DFT results

Calculations on Y2CrZnC (P4/mmm) with DFT (r2SCAN) yield a Re εr at 633 nm wavelength of 6.7 and an imaginary part of the relative permittivity at 633 nm of 16.
With DFT (r2SCAN), we obtain for AgPd2Sr (R-3m) a Re εr at 633 nm wavelength of -3.4 and an imaginary part of the relative permittivity at 633 nm of 21.
Calculations on Ga2Au2YSr (P-3m1) with DFT (r2SCAN) yield a Re εr at 633 nm wavelength of -5.7 and an imaginary part of the relative permittivity at 633 nm of 17.
With DFT (r2SCAN), we obtain for Pd2KP2 (C2/m) a Re εr at 633 nm wavelength of 12 and an imaginary part of the relative permittivity at 633 nm of 10.
Calculations on AlZn2Pd5 (I4/mmm) with DFT (r2SCAN) yield a Re εr at 633 nm wavelength of -8.6 and an imaginary part of the relative permittivity at 633 nm of 22.
Calculations on Sn4AgRh3La2 (P-4m2) with DFT (r2SCAN) yield a Re εr at 633 nm wavelength of -1.1 and an imaginary part of the relative permittivity at 633 nm of 12.
With DFT (r2SCAN), we obtain for Zr2VNi (P4/mmm) a Re εr at 633 nm wavelength of -1.9 and an imaginary part of the relative permittivity at 633 nm of 23.
Calculations on Zn13Yb (Fm-3c) with DFT (r2SCAN) yield a Re εr at 633 nm wavelength of -3.5 and an imaginary part of the relative permittivity at 633 nm of 45.
With DFT (r2SCAN), we obtain for Nb3Sb2S6 (P63/mcm) a Re εr at 633 nm wavelength of 9.6 and an imaginary part of the relative permittivity at 633 nm of 13.
With DFT (r2SCAN), we obtain for Al2Au7Mg (I4/mmm) a Re εr at 633 nm wavelength of -22 and an imaginary part of the relative permittivity at 633 nm of 12.
With DFT (r2SCAN), we obtain for Mg4ZnGa2 (Cmcm) a Re εr at 633 nm wavelength of -27 and an imaginary part of the relative permittivity at 633 nm of 31.
With DFT (r2SCAN), we obtain for Ga4Rh2Sr3 (C2/m) a Re εr at 633 nm wavelength of -4.3 and an imaginary part of the relative permittivity at 633 nm of 17.
Calculations on Ba4Au3In (Pmm2) with DFT (r2SCAN) yield a Re εr at 633 nm wavelength of -4.5 and an imaginary part of the relative permittivity at 633 nm of 8.1.
Calculations on Pd12SiBi3 (P4/mmm) with DFT (r2SCAN) yield a Re εr at 633 nm wavelength of -5.4 and an imaginary part of the relative permittivity at 633 nm of 37.
Calculations on In3AuPd2Sc3 (P-62m) with DFT (r2SCAN) yield a Re εr at 633 nm wavelength of -6.9 and an imaginary part of the relative permittivity at 633 nm of 25.
Calculations on Mo2TaSe6 (C2/m) with r2SCAN+rVV10 yield a Re εr at 633 nm wavelength of 9.3 and an imaginary part of the relative permittivity at 633 nm of 8.2.